{"formula": "clean Si(001)-2×1", "case": "gain peak (mostly the symmetric Ge-H stretch of GeH3 bonded to Si) in the infrared difference spectrum (after less before, reacting groups only, field normal to the surface, 20 cm-1 line width) of the step GeH4(g) → GeH3* + H* (at the two atoms of one dimer (bare Si and bare Si)), 2.4 nm² cell", "xc": "r2SCAN+rVV10", "remark": "not checked against measurements; this method's intensities are noisy on Si and Ge, and weak ones by twofold or more; the product may have lower forms", "infrared intensity gained (per cell, as that of one line of the same height) [km/mol]": 16}
{"formula": "α-cristobalite SiO2(101) surface with 4.9 single silanol groups per nm²", "case": "gain peak (mostly the wag of CH2 bonded to C and Si) in the infrared difference spectrum (after less before, reacting groups only, field normal to the surface, 20 cm-1 line width) of the step O-H* + Si(nPr)Cl3 → O-Si(nPr)Cl2* + HCl, 1.6 nm² cell", "xc": "r2SCAN+rVV10", "remark": "not checked against measurements; the product may have lower forms", "infrared intensity gained (per cell, as that of one line of the same height) [km/mol]": 3.9}